| Crystal | Symmetry | Case | Theory | Remark | Result |
|---|---|---|---|---|---|
| interstitial H in amorphous In-Al-Zn oxide (In:Al:Zn = 3:1:2) | - | charge -1, as a hydroxyl whose O is bonded to Zn at 2.12 Å, In at 2.25 Å, Zn at 2.27 Å, with the next O 2.39 Å from H | r²SCAN | a learned potential made the glass; this method's wavenumbers just missed their lab check | harmonic O-H stretch wavenumber 3721 cm-1; O-H bond length 0.968 Å; Bader charge of H 0.57 e |
| Si$_{2}$H$_{6}$/Mo$_{3}$Si(110) (Si-terminated) | - | - | r2SCAN+rVV10//rev-vdW-DF2 | the same calculation in rev-vdW-DF2 missed its lab check on binding energies; an adsorbate has partly split | harmonic free energy of adsorption at 10 Pa (200 °C) -0.53 eV; harmonic free energy of adsorption at 10 Pa (300 °C) -0.25 eV; harmonic free energy of adsorption at 10 Pa (400 °C) 0.02 eV |
| hexagonal Ta$_{2}$N | P-31m | structure optimized with r2SCAN | HSE06 + Boltzmann transport with a constant mean free path | the same calculation in r2SCAN missed its lab check; so anisotropic that a polycrystal's value can lie far from the mean | ordinary weak-field Hall coefficient at 295 K (negative if electron-like) (field along a) -0.226 ×10⁻¹⁰ m³/C; ordinary weak-field Hall coefficient at 295 K (negative if electron-like) (field along c) 0.926 ×10⁻¹⁰ m³/C; ordinary weak-field Hall coefficient at 295 K (negative if electron-like) (averaged over directions) 0.158 ×10⁻¹⁰ m³/C |
| gas-phase dissociation MnCpF⁻ → MnCp + F⁻ | - | - | ωB97M-V//ωB97X-D3(BJ) | not checked against measurements; a ground state's spin is unsure; the ion may have a lower form | dissociation energy at 0 K 2.38 eV |
| H on O's site in a stack of amorphous Al2O3 between Ru(0001) electrodes | - | 1.1 Å from the electrode's outer plane at interface 1, at a site bonded to 2 Al + 1 Ru, 10.5×10¹³ per cm² | LAK | one site in one model; the defect moves or rebonds away from this site; only its sign was checked against measurements | shift of the electron barrier (positive if the effective work function rises) -0.52 eV |
| polar Pca2₁ Hf$_{0.5}$Zr$_{0.5}$O$_{2}$ containing Ni on 6.25% of cation sites together with compensating O-site vacancies on 3.12% of O sites | - | σ = 0, single SQS configuration, Hf$_{15}$Zr$_{15}$Ni$_{2}$O$_{62}$ | GGA-PBEsol | - | mean static permittivity (at fixed strain) 24.0; static permittivity along the long axis a (at fixed strain) 20.9; static permittivity along b (at fixed strain) 25.2; static permittivity along the polar axis c (at fixed strain) 26.0 |
| amorphous In-Ga-Zn oxide (In:Ga:Zn = 2:1:2) | - | O atom (bonded to 2 In and 1 Zn; to 2 In and 2 Zn without the defect; 3.78 Å from the defect) at interstitial H (charge +1; as a hydroxyl; nearest metals Zn at 2.5 Å, Zn at 2.5 Å, Zn at 2.5 Å, In at 2.6 Å and In at 2.7 Å) | r²SCAN | such values missed their lab check; a learned potential made the glass; the structure isn't a minimum in HSE06 | quadrupole coupling C_Q of ¹⁷O 2.17 MHz; field-gradient asymmetry η 0.26 |
| hydroxylated (-111) surface of monoclinic ZrO$_{2}$, with 4.5 bridging OH groups per nm² | - | reaction Ru(chd)(CO)3 → RuC9H8O3* (in which its C bonds to the surface's O; Ru(chd)(CO)3 = tricarbonyl(1,3-cyclohexadiene)ruthenium), 1.33 nm² supercell | HSE06-D3(BJ)//r2SCAN+rVV10 | r2SCAN+rVV10 missed its lab check on barriers | activation barrier (from the adsorbed state) 1.00 eV; transition-state energy (relative to the separated reactants) 0.00 eV |
| Si-I | - | Al-C pair (Al$_{\mathrm{Si}}$–C$_{\mathrm{i}}$), charge 0, spin 1/2, about C2v symmetry, nucleus: Si with 4 Si at 2.34 to 2.36 Å, 5.26 Å from the atom with the most spin, mean of 4 alike | r2SCAN on HSE06 geometries | - | net spin on the atom (in its Voronoi cell) 0.013 electrons |
| the gas-phase reaction MoCl5 + SiH3NHSiH3 → Mo(N(SiH3)2)Cl4 + HCl | - | second reactant: a molecular model of an imide bridge; surface modeled: silicon nitride | transition-state theory with Eckart tunneling on ωB97M-V//ωB97X-D3(BJ) (ωB97X-V for some structures) | not checked against measurements | log10 of the rate constant in cm³ molecule⁻¹ s⁻¹ (100 °C, high-pressure limit) -21.1; log10 of the rate constant in cm³ molecule⁻¹ s⁻¹ (200 °C, high-pressure limit) -20.0; log10 of the rate constant in cm³ molecule⁻¹ s⁻¹ (300 °C, high-pressure limit) -19.2; log10 of the rate constant in cm³ molecule⁻¹ s⁻¹ (400 °C, high-pressure limit) -18.7 |
| amorphous phase of InGaZnO$_{4}$ (270 K/ps quench) | - | O atom (bonded to 1 In, 1 Ga and 1 Zn; to 1 In, 2 Ga and 1 Zn without the defect; 1.43 Å from the defect) at an O vacancy (charge +2; the missing O was bonded to 1 In and 2 Ga; nearest metals Ga at 2.1 Å, In at 2.2 Å, Ga at 2.4 Å, Zn at 3.0 Å and Ga at 3.0 Å) | HSE06 on r2SCAN geometries | such values missed their lab check; a learned potential made the glass; includes a lasting rearrangement of the glass | quadrupole coupling C_Q of ¹⁷O 4.87 MHz |
| zincblende GaAs | F-43m | Li interstitial migration, path: the lowest for long-range travel, charge +1 | r²SCAN | a rival form or path lies close; this method missed its lab check | lowest principal value of the saddle's elastic dipole less the ground state's orientation average (positive if it expands the crystal) -0.5 eV; middle principal value of the saddle's elastic dipole less the ground state's orientation average (positive if it expands the crystal) 1.9 eV; highest principal value of the saddle's elastic dipole less the ground state's orientation average (positive if it expands the crystal) 1.9 eV |
| cubic diamond (C) | - | substitutional Fe impurity, neutral charge state, defect density 1×10²⁰ cm⁻³ | r2SCAN + T-matrix and Boltzmann transport | this method missed its lab check | mean phonon-defect scattering rate from the force-constant change alone (4 THz) 0.13 ns⁻¹; mean phonon-defect scattering rate from the force-constant change alone (6 THz) 0.69 ns⁻¹; mean phonon-defect scattering rate from the force-constant change alone (8 THz) 2.3 ns⁻¹; mean phonon-defect scattering rate from the force-constant change alone (12 THz) 18 ns⁻¹; mean phonon-defect scattering rate from the force-constant change alone (16 THz) 170 ns⁻¹; mean phonon-defect scattering rate from the force-constant change alone (24 THz) 89 ns⁻¹ |
| CH$_{3}$CHNHCH$_{3}$* dissociation to CH$_{3}$CNHCH$_{3}$* + H* at the (10-15) surface of ruthenium | - | - | optB88-vdW//rev-vdW-DF2 | not checked against measurements | reaction energy (each species adsorbed separately) -0.04 eV |
| β-Si3N4 | P63/m | Mg on Si's site next to a vacancy of N, on the N site with 3 Si neighbours at a mean 1.73 Å, net spin 0 μB at charge +1 and 1 μB at charge 0 | r²SCAN | one charge is never the lowest (negative U); this method missed its lab check | transition level above valence band (+1/0) 0.90 eV; transition level below conduction band (+1/0) 4.09 eV |
| clean germanium (001) surface with a 2×1 reconstruction | - | reaction SiH3Cl(g) → SiH2Cl* + H* (dissociative adsorption) at neighbouring atoms of two dimers in one row (bare Ge and bare Ge), 2.56 nm² surface cell | RPBE//r2SCAN+rVV10 | r2SCAN+rVV10 missed its lab check on barriers | activation barrier (from the adsorbed state) 0.36 eV; transition-state energy (relative to the separated reactants) 0.61 eV; reverse barrier 1.20 eV; overall barrier (largest rise from any state to a later one) 0.61 eV |